SnHgS2 in P3m1, +0.5% uniaxial strain along [11-20] / PBEsol (remark: doubtful: it relaxed to a cell whose proportions differ from the given one's by over 8%) / lowest optical phonon at the zone centre (negative if imaginary): 18.96 cm⁻¹
NaHgSbSe4 in I-4, on the lattice of NaHgSbS4 / HSE06 / lowest optical phonon at the zone centre (negative if imaginary): 29.41 cm⁻¹
RhAl4 in R-3m / PBEsol / lowest optical phonon at the zone centre (negative if imaginary): 95.06 cm⁻¹
ordered Mg0.6Zn0.4O in C2/m, +0.75% biaxial strain in the (010) plane / rigid-ion Morse (force field) / lowest optical phonon at the zone centre (negative if imaginary): 144.8 cm⁻¹
CuS in P63mc, +2.4% biaxial strain in the (0001) plane, other dimensions held / r2SCAN / lowest optical phonon at the zone centre (negative if imaginary): 25.05 cm⁻¹
Ba6MgZnSe8 in R32 / HSE06 / lowest optical phonon at the zone centre (negative if imaginary): 47.93 cm⁻¹
Sc2SbBi in P63/mmc, at 2 GPa / HSE06 / lowest optical phonon at the zone centre (negative if imaginary): 60.51 cm⁻¹
K2SiH6 in P-3m1 / PBEsol / lowest optical phonon at the zone centre (negative if imaginary): 114.1 cm⁻¹ / mean electronic relative permittivity: 3.428 / long-wavelength refractive index (mean over directions): 1.851 / birefringence (extraordinary less ordinary index): -0.067
eta-AuSn4 in Ccce, +1.6% uniaxial strain along [100], other dimensions held / PET-OMAD-S (machine-learned potential) / lowest optical phonon at the zone centre (negative if imaginary): 34.20 cm⁻¹
Li2TlAsS4 in I-42m / MACE-MPA-0 (machine-learned potential) / lowest optical phonon at the zone centre (negative if imaginary): 39.74 cm⁻¹
A15 V3Ir, +3.6% biaxial strain in the (111) plane / PET-OMAD-S (machine-learned potential) / lowest optical phonon at the zone centre (negative if imaginary): 122.1 cm⁻¹
V2MoO8 in Cmm2, -1% uniaxial strain along [001] / PBEsol / lowest optical phonon at the zone centre (negative if imaginary): -125.9 cm⁻¹
Zr2PdAu3 in P4mm / r2SCAN / lowest optical phonon at the zone centre (negative if imaginary): 63.07 cm⁻¹
SiTe2 in Ibam / vdW-DF3-opt1 / lowest optical phonon at the zone centre (negative if imaginary): 48.26 cm⁻¹
ZrMnCoGe in F-43m, on the lattice of TiMnCoGe / r2SCAN / lowest optical phonon at the zone centre (negative if imaginary): 253.2 cm⁻¹
Hf2PdAg in P4/mmm / PBEsol / lowest optical phonon at the zone centre (negative if imaginary): 70.02 cm⁻¹
W2MoGeC4 in P3m1 / r2SCAN / lowest optical phonon at the zone centre (negative if imaginary): 56.78 cm⁻¹
ordered Cd0.8Zn0.2Te in I-4m2 / N12 / lowest optical phonon at the zone centre (negative if imaginary): 25.36 cm⁻¹
Si3C in P-3m1, +3% uniaxial strain along [11-20] / MEAM (force field) / lowest optical phonon at the zone centre (negative if imaginary): -70.77 cm⁻¹
CsRb5Au2Br4 in C2/m, -0.5% biaxial strain in the (001) plane / PBEsol / lowest optical phonon at the zone centre (negative if imaginary): 31.80 cm⁻¹ / mean electronic relative permittivity: 2.997 / long-wavelength refractive index (mean over directions): 1.731
Ba2LaTaO6 in C2/m, at 10 GPa / r2SCAN / lowest optical phonon at the zone centre (negative if imaginary): 75.12 cm⁻¹
InGa2Al2As5 in I-4m2, -1.5% uniaxial strain along [110] / GFN1-xTB (tight binding) / lowest optical phonon at the zone centre (negative if imaginary): 26.38 cm⁻¹
In5NP3As in Imm2, -3% uniaxial strain along [100] / SevenNet-l3i5 (machine-learned potential) / lowest optical phonon at the zone centre (negative if imaginary): 49.10 cm⁻¹
Mg2HgZn2Te5 in R3m, +6.75% shear strain between [0001] and [11-20] / r2SCAN / lowest optical phonon at the zone centre (negative if imaginary): 15.52 cm⁻¹